Simulation summary

compound, system, functional, remark, peak cross-section of the O K-edge absorption (1st of 3 peaks) [Mb], peak cross-section of the O K-edge absorption (2nd of 3 peaks) [Mb], peak cross-section of the O K-edge absorption (3rd of 3 peaks) [Mb]
amorphous InGaZnO4, "O atom (neighbours Zn at 1.87 Å (which has 4 O), In at 2.07 Å (6 O), In at 2.18 Å (5 O), In at 2.60 Å (6 O)), defect-free, quenched sample 2, 1 eV broadening, energy scale calibrated to ZnO's measured peak", r²SCAN with half a core hole, not checked against measurements; a learned potential made the glass, 1.13, 0.77, 0.89